compound & space group & case & functional & remark & theoretical widest gap near the Fermi level [eV] & theoretical gap between filled and empty levels [eV] & net spin moment of the cell [μB] & largest spin moment on one atom [μB] \\
\hline
Na3Ag3Mn3Te5S & Cm & close pair & r2SCANh & not the ground state & 1.371 & 1.371 & 30 & 4.625 \\